DFT results

PET-OMat-S (machine-learned potential) run on La4IrZn3 in P4/mmm, #123 finished: G_VRH = 18.27 GPa, Young's modulus (Voigt–Reuss–Hill average) = 49.36 GPa, second-order elastic constant C11 = 86.07 GPa, second-order elastic constant C12 = 38.33 GPa, second-order elastic constant C13 = 43.38 GPa, second-order elastic constant C33 = 74.71 GPa
PET-MAD-S 1.6 (machine-learned potential) run on VWRh6 in P4/mmm, #123 finished: G_VRH = 143.3 GPa, Young's modulus (Voigt–Reuss–Hill average) = 360.6 GPa, second-order elastic constant C11 = 460.6 GPa, second-order elastic constant C12 = 112.9 GPa, second-order elastic constant C13 = 176.5 GPa, second-order elastic constant C33 = 388.3 GPa